DFT results

Task: estimate the GGA-PBEsol result for the band of the skeletal bend at Mo bonded to Cl and three O (the higher in wavenumber of 2 such; one mode per cell) at the reacting site after the step O-H* + MoO2Cl2 → O-MoO2Cl* + HCl on fully passivated Ge(100)-2×1 with one OH on each dimer atom along one side of the row and one H on each along the other (1.3 nm² surface cell) (remark: the product may have lower forms).
Answer: harmonic vibrational frequency 356 1/cm

Q: What does PBEsol at r²SCAN's lattice give for the O vacancy complexed with a H interstitial in tetragonal HfSiO₄ (I4₁/amd, No. 141) (charge +1, Cs symmetry, local vibrational mode: the 2nd highest of 2, a bend or wag of H across its bond to Si, in a phonon gap) (remark: its lab check passed, but had no case like this; the H fills the vacancy)?
A: The harmonic frequency is 708 1/cm.